Simulation summary

Bi2Ge3Se6 (R3m, rhombohedral) by r²SCAN+rVV10 → mean force-constant self-term for Bi 86 N/m, mean force-constant self-term for Ge 77 N/m, mean force-constant self-term for Se 75 N/m